DFT results

With DFT (LDA), we obtain for D019 WIr3 in P63/mmc an average DOS within approximately ±0.4 eV of the Fermi level of 0.572 states/eV per atom. With DFT-r2SCAN, we obtain for Re on the Nb site in Cr3Si-type Nb3Al (1 in 24) an average DOS within approximately ±0.4 eV of the Fermi level of 1.120 states/eV per atom. Calculations on a neutral Si-on-Te antisite in a sheet of Si2Te3 (30-atom cell) with r2SCAN+SOC yield an average DOS within approximately ±0.4 eV of the Fermi level of 0.297 states/eV per atom. With vdW-DF-cx, we obtain for Fe on the Ta site (3-fold site) in hexagonal Ta4AlC3 in #194 (12.5% Fe) an average DOS within approximately ±0.4 eV of the Fermi level of 0.261 states/eV per atom. With DFT-r2SCAN, we obtain for Pt on the Ni site (site 2 of 3) in orthorhombic Ni5Al in #65 (1 in 30) an average DOS within approximately ±0.4 eV of the Fermi level of 0.830 states/eV per atom, a spin polarization near the Fermi level of -53.43 %, a total spin magnetic moment of the cell of 13.29 Bohr magnetons and a largest on-site spin moment of 0.558 Bohr magnetons. Calculations on hexagonal LaRu in #194 with DFT-HSE06 (remark: doubtful) yield an average DOS within approximately ±0.4 eV of the Fermi level of 0.368 states/eV per atom. Calculations on cubic Ta2WMo in #216 with WC yield an average DOS within approximately ±0.4 eV of the Fermi level of 0.727 states/eV per atom. Calculations on a neutral Ge-site vacancy in orthorhombic Ti3TaGe2Si6 in #21 (24-atom cell) with DFT-PBEsol yield an average DOS within approximately ±0.4 eV of the Fermi level of 0.443 states/eV per atom.